Calculated properties

ωB97X-D3(BJ) gives the transition state of the gas-phase reaction MoOF4 + Si(NH2)4 → MoO(NHSi(NH2)3)F3 + HF (singlet path; second reactant: a molecular model of an amino group; surface modeled: silicon nitride) a H-F distance (forming bond) of 1.11 Å and a H-F Mayer bond order (forming bond) of 0.56.

transition-state theory on RPBE//r2SCAN+rVV10 predicts that the ligand transfer O* + NbF5 → O-NbF4* + F*, which hands F to a top In atom (originally bonded to 5 O) on adsorbate-free In2O3(111) (bixbyite) (surface unit cell of 1.78 nm²) (remark: not checked against measurements; a higher saddle may lie on the way) has a log10 of the rate constant of crossing the barrier in s⁻¹ (from the adsorbed state, 150 °C) of 1.4, a log10 of the rate constant of crossing the barrier in s⁻¹ (from the adsorbed state, 250 °C) of 3.6 and a log10 of the rate constant of crossing the barrier in s⁻¹ (from the adsorbed state, 350 °C) of 5.0.

r2SCAN+rVV10 predicts that the reaction P-O + H2 → P-H + H-O of one molecule with one P-O bond in phosphosilicate glass with one P to eight Si (modelled as Si32P4O74) (at one 1.55 Å bond picked for a low transition state, with the attacked P bonded to 4 O, and the leaving O to 1 P and 1 Si at an angle of 147° to the bond, with the molecule beside it, before it reacts) (remark: the glass is a bond-switching model) has a Bader charge of the attacked P of 3.77 e, a Bader charge of the leaving O of -1.60 e, a Bader charge of the molecule's attacking H of -0.06 e and a Bader charge of the transferred H of 0.06 e.

DFT-r2SCAN predicts that a Ga atom (neighbours O at 1.86, 1.87 and 1.92 Å; H at 1.53 Å; nearest metal Ga at 2.94 Å; 1.53 Å from the defect) at interstitial H (charge -1; as H on metal; nearest metals Ga at 1.5 Å, Ga at 2.5 Å, In at 2.5 Å, Ga at 3.0 Å and Ga at 3.2 Å) in amorphous In-Ga-O with In:Ga = 1:5 (remark: such values missed their lab check; a learned potential made the glass; usually not the lowest form at this charge; includes a lasting rearrangement of the glass) has a quadrupole coupling C_Q of ⁷¹Ga of -33.9 MHz and a field-gradient asymmetry η of 0.69.

r2SCAN with half a core hole predicts that the O atom (of those within 4 Å) whose 1s level changes most at an O vacancy (charge 0) in InGaZnO4 in a low-density amorphous state at 5.53 g/cm³ (remark: such values missed their lab check; a learned potential made the glass; some sites may ionize in a larger cell; some sites include a lasting rearrangement of the glass) has a centroid of the O K-edge absorption (over 528 to 548 eV, with 1 eV broadening, calibrated to ZnO's measured peak, mean over 16 sites) of 538.85 eV, a centroid of the O K-edge absorption (over 528 to 548 eV, with 1 eV broadening, calibrated to ZnO's measured peak, lowest of 16 sites) of 538.36 eV, a centroid of the O K-edge absorption (over 528 to 548 eV, with 1 eV broadening, calibrated to ZnO's measured peak, highest of 16 sites) of 539.46 eV, a scatter (1σ) of the centroid of the O K-edge absorption (over 16 sites) of 0.30 eV, a centroid of the O K-edge absorption (over 528 to 548 eV, with 1 eV broadening, calibrated to ZnO's measured peak, mean over the 3 sites where it's bonded to 2 Ga and 1 Zn) of 539.12 eV and a centroid of the O K-edge absorption (over 528 to 548 eV, with 1 eV broadening, calibrated to ZnO's measured peak, mean over the 5 sites where it's bonded to 1 In, 1 Ga and 1 Zn) of 538.87 eV.

rev-vdW-DF2//r2SCAN+rVV10 gives Ta(NtBu)(NEt2)3 adsorbed on hydroxylated monoclinic HfO2(-111), with 2.3 terminal OH and 2.3 bridging OH per nm² (coverage 0.57 per nm², reacted: TaC16H40N4 (with H from the surface, on O)) (remark: not checked against measurements; other products may be lower) a reactive adsorption energy from the gas (negative if exothermic) of -1.45 eV.

r2SCAN on r2SCAN+rVV10 geometries gives a Ga atom (in C4H10Ga; bonded to 2 C, and to 2 O of the surface) of the adsorbed product of the step O-H* + GaEt3 → O-GaEt2* + C2H6 on α-cristobalite SiO2(101) slab with single (Q3) silanols at a coverage of 4.9 nm⁻² (adsorbed at an areal density of 0.61/nm²) (remark: the product may have lower forms) a Bader charge of Ga (ground state) of 1.44 e, a Bader charge of Ga (with the core hole, counting its charge) of 1.73 e and an adsorbate's gain of Bader electrons with the core hole (which overstates the charge transfer) of 0.20.

LAK on r2SCAN geometries predicts that an O atom (bonded to 2 In, 1 Ga and 1 Zn at 1.87 to 2.24 Å) in amorphous indium gallium zinc oxide with an atomic ratio of In:Ga:Zn = 1:3:2 (pristine, quenched model 2) (remark: such values missed their lab check; a learned potential made the glass) has a quadrupole coupling C_Q of ¹⁷O of -2.46 MHz.

RPBE//rev-vdW-DF2 predicts that RuF5(ad) + Al(N(CH3)2)3(ad) → RuF4(ad) + Al(N(CH3)2)3F(ad) on RuAl(100) (Al-terminated) (remark: the saddle has no imaginary mode on a rigid slab; further bonds break past the saddle) has an activation barrier from the separately adsorbed reactants of 0.42 eV.

r2SCAN+rVV10 predicts that polar orthorhombic (space group No. 29) HfO2 co-substituted with Al (3.12% of cation sites) and Gd (3.12% of cation sites) plus compensating O-site vacancies (1.56% of O sites) (unstressed, one Hf30AlGdO63 SQS, uniform polarization inversion, SA-type oxygen displacement across the cation planes, Pbcm structure on the path) (remark: not checked against measurements) has a switching barrier of 145.9 meV per formula unit, an energy of the reversed state relative to the start, with the dopants left in place of -1.1 meV per formula unit and a spontaneous polarization (half the charge switched along c) of 70.3 μC/cm².

PBE0-D3(BJ)//ωB97X-D3(BJ) predicts that the gas-phase ion-pair formation e⁻ + BMe2(NEt2) → BMe2⁻ + NEt2⁺ (rearranged) + e⁻ (remark: not checked against measurements) has a thermochemical threshold energy at 0 K of 10.34 eV.

PBEsol + Landauer transport predicts that the Σ5 (790)/(11 -3 0)[001] asymmetric tilt grain boundary in bcc W (remark: the same calculation in r2SCAN missed its lab check) has a specific resistance of 1.42 fΩ m², a mean electron reflection probability (incident from the (790) grain) of 55.4 %, a mean electron reflection probability (incident from the (11 -3 0) grain) of 58.0 % and a Landauer conductance per area of 0.4002 ×10¹⁵ S/m².